Computed values

bare (111)-oriented iridium surface, Si atom (in SiH; bonded to H, and to 3 Ir of the surface) of reacted SiH3 (split into SiH (on Ir) and 2 × H (on Ir)), at a coverage of 0.98/nm²; PBEsol ΔSCF on r2SCAN+rVV10 geometries (remark: its lab check passed, but had no case like this; other products may be lower); core-level Si 2p3/2 binding energy (from the Fermi level, calibrated to one measured line) 99.87 eV
aqueous cleavage of the Si-O bond of Si(C2H5)(OH)2-OSiH3 (a cluster model of a low-k film or a silane's monolayer) by F⁻, extra explicit waters: 3, etchant: 1 M, mechanism: associative; PBE0-D3(BJ)/SMD//B3LYP-D4 (remark: this method missed its lab check; the change with temperature is unreliable); log10 of the Eyring rate per bond in s⁻¹ (80 °C, 1 mol/L of etchant) 0.3